Simulation summary

compound, space group, functional, net magnetic moment μ [μB per atom]
orthorhombic KBa₂UO₅, No. 71, r2SCAN+U, 0.00
Zr3TiCu2, P4/mmm, r²SCAN, 0.17
tetragonal Eu₄Sb₂O, No. 139, r2SCAN+rVV10, 4.00
monoclinic Ca₃Np₂PuN₆, No. 12, r²SCAN, 0.83
K2BO3, P63/mmc, r²SCAN, 0.00
monoclinic Cr₂Ni₅Rh₂, No. 12, r²SCAN, 0.00
MoFeB, Pnma, r²SCAN, 0.00
rhombohedral Sr₄Ca, No. 166, r²SCAN, 0.13
trigonal ZnNiCoF₆, No. 163, r2SCAN+U, 0.11
Cs2AlPu3O12, C2/m, r2SCAN+U, 0.00
CoPdCl4, C2/c, r2SCAN+U+rVV10, 0.00
monoclinic Ce₂Co₂Ge₂C, No. 12, r²SCAN, 0.00